- Pt2ScSi2 [P4/nmm, #129], tantalum incorporated on the scandium sublattice (Ta_Sc), site fraction 1/8: r²SCAN substitution energy 2.35 eV